{"formula": "bare cubic TaN(100), distorted", "case": "reaction [C5H4N]* + MoCl5 → Cl* + [C5H4N]MoCl4* at a full inhibitor layer of pyridine (bound by pyridine → C5H4N* + ½ H2; 5.2 per nm²), cell footprint 1.54 nm²", "xc": "r²SCAN+rVV10", "remark": "not checked against measurements; a structure isn't fully relaxed; from a constrained structure, not a true saddle; the ideal slab's distortion is peculiar to this cell; the reference layer relaxed to a lower form", "saddle-point energy relative to the isolated reactants [eV]": 2.38}
{"formula": "pristine (100) surface of TiN", "case": "reaction [C7H8N]* + MoCl5 → Cl* + [C7H8N]MoCl4 at a full inhibitor layer of p-toluidine (bound by toluidine → C7H8N* + ½ H2; 5.6 per nm²), cell footprint 1.78 nm²", "xc": "rev-vdW-DF2//r²SCAN+rVV10", "remark": "not checked against measurements; from a constrained structure, not a true saddle", "saddle-point energy relative to the isolated reactants [eV]": 6.98}
{"formula": "β-Si3N4(0001) with 6.0 OH and 6.0 NH per nm², carrying the product of O-H* + Ru(EtCp)(dmpd) → O-Ru(EtCp)* + Hdmpd", "case": "reaction Ru(EtCp)* + H2 → RuH* + EtCpH, cell footprint 1.50 nm²", "xc": "r²SCAN+rVV10", "remark": "not checked against measurements; a lower path may exist; the reference surface relaxed to a lower form; the slab has a lower form", "saddle-point energy relative to the isolated reactants [eV]": 0.90}
{"formula": "OH-terminated a-MoO3 (4.1 OH/nm²) as a model for molybdenum native oxide", "case": "reaction O-H* + Ru(tmm)(CO)3 → O-Ru(CO)3(tmm·H)* (Ru(tmm)(CO)3 = tricarbonyl(trimethylenemethane)ruthenium) at a full inhibitor layer of ethanol (bound by EtOH + OH* → C2H5O* + H2O; 3.4 per nm²), less one molecule per cell,, cell footprint 1.46 nm²", "xc": "HSE06-D3(BJ)//r²SCAN+rVV10", "remark": "not checked against measurements; a higher saddle may lie on the way; a structure isn't fully relaxed; from a constrained structure, not a true saddle; one patch of a glass that a learned potential made", "saddle-point energy relative to the isolated reactants [eV]": 0.29, "transition-state energy relative to the adsorbed state [eV]": 1.08, "transition-state energy difference between the inhibited and uninhibited surfaces (inhibited − uninhibited, each at its best site) [eV]": 0.31}
{"formula": "clean tungsten (110) surface", "case": "reaction [C4H9S]* + WOCl4 → Cl* + [C4H9S]WOCl3 at a full inhibitor layer of butanethiol (bound by BuSH → C4H9S* + ½ H2; 6.1 per nm²), less one molecule per cell,, cell footprint 1.48 nm²", "xc": "rev-vdW-DF2//r²SCAN+rVV10", "remark": "not checked against measurements; from a constrained structure, not a true saddle; the reference layer relaxed to a lower form; the top may be a constrained point on the way into the layer", "saddle-point energy relative to the isolated reactants [eV]": -0.60}
{"formula": "a-SiO2 slab with 4.1 surface OH per nm²", "case": "reaction O-H* + MoCl5 → O-MoCl4* + HCl at a full inhibitor layer of (dimethylamino)dimethyl(3,3,3-trifluoropropyl)silane (bound by SiMe2(C2H4CF3)(NMe2) + H* → SiC5H10F3* + C2H7N; 2.1 per nm²), less one molecule per cell,, cell footprint 1.45 nm²", "xc": "optB88-vdW//r²SCAN+rVV10", "remark": "not checked against measurements; one patch of a glass that a learned potential made; the slab has a lower form", "saddle-point energy relative to the isolated reactants [eV]": -0.21, "transition-state energy relative to the adsorbed state [eV]": 0.83, "transition-state energy difference between the inhibited and uninhibited surfaces (inhibited − uninhibited, each at its best site) [eV]": 0.41, "reaction energy from the separated reactants to the adsorbed products [eV]": -0.63, "net reaction energy with reactants and products at infinite separation [eV]": -0.53}
{"formula": "a-HfO2 slab with 6.7 surface OH per nm²", "case": "reaction C5H9O2* + H2O → tBuCOOH + OH* at a full inhibitor layer of pivalic acid (bound by tBuCOOH + OH* → C5H9O2* + H2O; 3.3 per nm²), cell footprint 1.19 nm²", "xc": "HSE06-D3(BJ)//r²SCAN+rVV10", "remark": "r2SCAN+rVV10 missed its lab check on layers' densities and losses; a higher saddle may lie on the way; one patch of a glass that a learned potential made", "saddle-point energy relative to the isolated reactants [eV]": 0.26}
{"formula": "amorphous Si2N2O surface terminated with 1.7 NH2, 3.4 OH and 3.4 NH groups per nm²", "case": "reaction O-[C3H9Si]* + Hf(NMe2)4 → O-Hf(NMe2)3* + [C3H9Si]NMe2 (Hf(NMe2)4 = tetrakis(dimethylamido)hafnium) at a full inhibitor layer of (dimethylamino)trimethylsilane (bound by SiMe3(NMe2) + H* → SiC3H9* + C2H7N; 2.5 per nm²), less one molecule per cell,, cell footprint 1.18 nm²", "xc": "ωB97M-V//r²SCAN+rVV10", "remark": "not checked against measurements; from a constrained structure, not a true saddle; its edge-sharing tetrahedra may be unusually reactive; one patch of a glass that a learned potential made; the slab has a lower form", "saddle-point energy relative to the isolated reactants [eV]": 1.44, "transition-state energy relative to the adsorbed state [eV]": 2.38}
{"formula": "a-Al2O3 slab with 7.2 surface OH per nm²", "case": "reaction O-[C6H12BO2]* + MoCl5 → O-MoCl4* + [C6H12BO2]Cl at a full inhibitor layer of pinacolborane (bound by HBpin + H* → BC6H12O2* + H2; 2.7 per nm²), less one molecule per cell,, cell footprint 1.11 nm²", "xc": "rev-vdW-DF2//r²SCAN+rVV10", "remark": "not checked against measurements; an unconfirmed saddle; one patch of a glass that a learned potential made; the slab has a lower form", "saddle-point energy relative to the isolated reactants [eV]": -0.13, "transition-state energy relative to the adsorbed state [eV]": 0.94}
{"formula": "clean copper (100) surface", "case": "reaction Ru(tmm)(CO)3 → Ru(tmm)(CO)2* + CO* (Ru(tmm)(CO)3 = tricarbonyl(trimethylenemethane)ruthenium) at a full inhibitor layer of aniline (bound by aniline → C6H6N* + ½ H2; 3.9 per nm²), less one molecule per cell,, cell footprint 1.01 nm²", "xc": "r²SCAN+rVV10", "remark": "not checked against measurements; the inhibitors move aside, over an unknown barrier; the top may be a constrained point on the way into the layer", "saddle-point energy relative to the isolated reactants [eV]": -0.24, "transition-state energy difference between the inhibited and uninhibited surfaces (inhibited − uninhibited, each at its best site) [eV]": 1.00}
{"formula": "hydroxylated rutile SnO2(110) carrying 4.7 terminal OH per nm² and 4.7 bridging OH per nm²", "case": "reaction O-H* + HfCl4 → O-HfCl3* + HCl at a full inhibitor layer of (dimethylamino)trimethylsilane (bound by SiMe3(NMe2) + H* → SiC3H9* + C2H7N; 2.3 per nm²), cell footprint 1.29 nm²", "xc": "rev-vdW-DF2//r²SCAN+rVV10", "remark": "not checked against measurements; from a constrained structure, not a true saddle; sensitive to the slab's thickness", "saddle-point energy relative to the isolated reactants [eV]": 1.74, "transition-state energy relative to the adsorbed state [eV]": 1.99, "transition-state energy difference between the inhibited and uninhibited surfaces (inhibited − uninhibited, each at its best site) [eV]": 2.42}
{"formula": "clean ruthenium (0001) surface", "case": "reaction Ru(EtCp)2 → C14H17Ru* + H* (by C-H scission; Ru(EtCp)2 = bis(ethylcyclopentadienyl)ruthenium) at a full inhibitor layer of pinacolborane (bound by HBpin → BC6H12O2* + ½ H2; 2.5 per nm²), less one molecule per cell,, cell footprint 1.57 nm²", "xc": "optB88-vdW//r²SCAN+rVV10", "remark": "not checked against measurements; an unconfirmed saddle", "saddle-point energy relative to the isolated reactants [eV]": -0.25, "transition-state energy relative to the adsorbed state [eV]": 0.28, "transition-state energy difference between the inhibited and uninhibited surfaces (inhibited − uninhibited, each at its best site) [eV]": 1.42}